Within rev-vdW-DF2, SiH2N(C(CH3)(NCH3))(CH3) adsorbed on Ru(10-11) (remark: some starts fell apart, so it may be short-lived) is found to have a shortest bond from adsorbate N to surface Ru of 2.06 Å, a shortest bond from adsorbate C to surface Ru of 2.13 Å, a shortest bond from adsorbate Si to surface Ru of 2.33 Å, a shortest bond from adsorbate H to surface Ru of 1.69 Å, a longest C-N bond length within the adsorbate of 1.50 Å and a C-C bond length within the adsorbate of 1.53 Å.
Within RPBE, N atom adsorbed on bare RuAl(110) (at an adsorbate coverage of 1.00 per square nanometre) is found to have a shortest bond from adsorbate N to surface Ru of 1.86 Å.
Within r2SCAN+rVV10, Hf(NEtMe)4 adsorbed on bare RuO2(110) (0.85 intact molecules per nm²) (remark: partly dissociated, with a bond stretched by over 18%; the slab's magnetism is unchecked; the slab's magnetism is probably much exaggerated; at best metastable, as a reacted form is lower in r2SCAN+rVV10) is found to have a shortest bond from adsorbate N to surface Ru of 2.17 Å, a shortest bond from adsorbate H to surface Ru of 2.05 Å, a shortest bond from adsorbate Hf to surface O of 2.00 Å, a largest change in Hf-N bond length on adsorption of 0.444 Å, a largest change in C-N bond length on adsorption of 0.035 Å and a largest change in C-H bond length on adsorption of 0.024 Å.